Computed values

DD-PBE0 on HSE06 geometries gives a substitutional Y impurity at the Hf site complexed with an O vacancy in zircon-type HfSiO₄ (charge 0, spin 1/2, about Cs symmetry, nucleus: O with 1 Si at 1.63 Å and 2 Hf at 2.11 to 2.31 Å, 3.29 Å from the atom with the most spin, mean of 2 alike) (remark: this charge is never the stable one; the sign means little, as η is near 1) a quadrupole coupling eQVzz/h of ¹⁷O of -3.01 MHz.